Crystal  Case  Theory  Remark  Result
Al(hfac)* to Al* + hfac* on rhodium(100)  hfac: hexafluoroacetylacetonate  harmonic transition-state theory on RPBE//rev-vdW-DF2  a lower path, on which other bonds change too, may exist  log10(k1/s⁻¹), forward step, T = 200 °C -0.4; log10(k1/s⁻¹), forward step, T = 300 °C 2.0; log10(k1/s⁻¹), forward step, T = 400 °C 3.7; base-10 logarithm of the per-site reverse rate constant in s⁻¹ at 300 °C and unit coverages 4.7
loss of one Cl atom from adsorbed IrCl(CO)₃ to the Ir(111) surface, leaving Ir(CO)₃* and Cl*, at an oxygen precoverage of 7.8 atoms per nm²  simulation cell of 1.03 nm² in the surface plane  harmonic transition-state theory on r2SCAN+rVV10//rev-vdW-DF2  the same calculation in rev-vdW-DF2 missed its lab check on clean surfaces' barriers; may be too fast, as any rise to the separated fragments isn't counted  log10(k1/s⁻¹), forward step, T = 200 °C 3.8; log10(k1/s⁻¹), forward step, T = 300 °C 5.3; log10(k1/s⁻¹), forward step, T = 400 °C 6.4; log10 of the probability of reaction per impinging gas molecule at 300 °C, provided the layer does not block it 0.0